Computed values

| Formula | System | Theory | Remark | Result |
|---|---|---|---|---|
| amorphous phase of In-Ga-Zn-O with 2:1:1 cation stoichiometry | Zn atom (bonded to 4 O; 3.21 Å from the defect) at an O vacancy (charge 0; the missing O was bonded to 1 In and 2 Ga; nearest metals In at 1.5 Å, Ga at 1.7 Å, Ga at 2.8 Å, Zn at 3.2 Å and Zn at 3.3 Å) | LAK on r2SCAN geometries | such values missed their lab check; a learned potential made the glass | zinc-67 quadrupolar coupling C_Q 28.7 MHz |
| isolated neutral Ge–Re diatomic system | lowest electronic state found, classical scattering by the repulsive part of the potential, Ge striking Re at rest, by laboratory energy | scalar-relativistic r2SCAN | not checked against measurements | Sn(E = 139 eV) 259 eV Å²; Sn(E = 417 eV) 497 eV Å²; Sn(E = 1390 eV) 940 eV Å²; Sn(E = 4170 eV) 1590 eV Å² |